First-principles data

Formula	Space group	System	Functional	Result
hexagonal KBa2CrNbReO9	P63mc, #186	-	r2SCAN+DMFT at 600 K	sensitivity of the electrical resistivity to a factor-of-ten decrease in the assumed scattering rate 55 %
cubic copper ruthenium oxide CuRu2O4	Fd-3m, #227	double counting: following, bands: r2scan, kelvin: 600	r2SCAN+DMFT at 600 K	sensitivity of the electrical resistivity to a factor-of-ten decrease in the assumed scattering rate 42 %; κel (DMFT, PM phase, T = 600 K) 5.2 W m⁻¹ K⁻¹
monoclinic La2Fe2Si2N	C2/m, #12	-	r2SCAN+DMFT at 600 K with a fixed double counting	sensitivity of the electrical resistivity to a factor-of-ten decrease in the assumed scattering rate 72 %
Sr3Ru2O7	Ccce	-	r2SCAN+DMFT at 600 K	sensitivity of the electrical resistivity to a factor-of-ten decrease in the assumed scattering rate 22 %; κel (DMFT, PM phase, T = 600 K) 3.2 W m⁻¹ K⁻¹
tetragonal NaCa3Mn4Sn4 intermetallic	P4mm, #99	double counting: fixed, bands: r2scan, kelvin: 600	r2SCAN+DMFT at 600 K with a fixed double counting	sensitivity of the electrical resistivity to a factor-of-ten decrease in the assumed scattering rate 6 %; DMFT power factor in the paramagnetic state at 600 K 1.5 μW/(cm K²); κel (DMFT, PM phase, T = 600 K) 2.7 W m⁻¹ K⁻¹
orthorhombic Mn5Ni intermetallic	Amm2, #38	-	r2SCAN+DMFT at 600 K with a fixed double counting	sensitivity of the electrical resistivity to a factor-of-ten decrease in the assumed scattering rate 2 %; DMFT power factor in the paramagnetic state at 600 K 0.0 μW/(cm K²); κel (DMFT, PM phase, T = 600 K) 11.0 W m⁻¹ K⁻¹
SnVO2	R-3m	-	r2SCAN+DMFT at 600 K	sensitivity of the electrical resistivity to a factor-of-ten decrease in the assumed scattering rate 82 %
VO	R-3	double counting: following, bands: r2scan, kelvin: 600	r2SCAN+DMFT at 600 K	sensitivity of the electrical resistivity to a factor-of-ten decrease in the assumed scattering rate 8 %; DMFT power factor in the paramagnetic state at 600 K 0.1 μW/(cm K²); κel (DMFT, PM phase, T = 600 K) 4.6 W m⁻¹ K⁻¹
orthorhombic iron arsenide Fe3As	Cmcm, #63	double counting: fixed, bands: r2scan, kelvin: 600	r2SCAN+DMFT at 600 K with no U on the anions and a fixed double counting	sensitivity of the electrical resistivity to a factor-of-ten decrease in the assumed scattering rate 3 %; DMFT power factor in the paramagnetic state at 600 K 0.3 μW/(cm K²); κel (DMFT, PM phase, T = 600 K) 9.8 W m⁻¹ K⁻¹
MoPt2-type CrNi2	-	double counting: fixed, bands: r2scan, kelvin: 600	r2SCAN+DMFT at 600 K with a fixed double counting	sensitivity of the electrical resistivity to a factor-of-ten decrease in the assumed scattering rate 77 %
orthorhombic manganese nickel aluminum boride Mn2NiAl2B2	Cmmm, #65	u: 7.5, j: 0.82, double counting: fixed, bands: r2scan, kelvin: 600	r2SCAN+DMFT at 600 K with U = 7.5 eV, J = 0.82 eV and a fixed double counting	sensitivity of the electrical resistivity to a factor-of-ten decrease in the assumed scattering rate 61 %
hollandite-type KV4O8	-	double counting: following, bands: r2scan, kelvin: 600	r2SCAN+DMFT at 600 K	sensitivity of the electrical resistivity to a factor-of-ten decrease in the assumed scattering rate 12 %; κel (DMFT, PM phase, T = 600 K) 1.4 W m⁻¹ K⁻¹
rhombohedral nickel indium oxide Ni4InO8	R-3m, #166	double counting: following, bands: r2scan, kelvin: 600	r2SCAN+DMFT at 600 K	sensitivity of the electrical resistivity to a factor-of-ten decrease in the assumed scattering rate 58 %
SrLaNi2O6	Fm-3m	double counting: following, bands: r2scan, kelvin: 600	r2SCAN+DMFT at 600 K	sensitivity of the electrical resistivity to a factor-of-ten decrease in the assumed scattering rate 62 %
rhombohedral TbFe6Sn4 intermetallic	R-3m, #166	double counting: fixed, bands: r2scan, kelvin: 600	r2SCAN+DMFT at 600 K with a fixed double counting	sensitivity of the electrical resistivity to a factor-of-ten decrease in the assumed scattering rate 2 %; κel (DMFT, PM phase, T = 600 K) 7.3 W m⁻¹ K⁻¹
hexagonal Mn3Ge	-	double counting: fixed, bands: r2scan, kelvin: 600	r2SCAN+DMFT at 600 K with a fixed double counting	sensitivity of the electrical resistivity to a factor-of-ten decrease in the assumed scattering rate 1 %; DMFT power factor in the paramagnetic state at 600 K 0.1 μW/(cm K²); κel (DMFT, PM phase, T = 600 K) 8.3 W m⁻¹ K⁻¹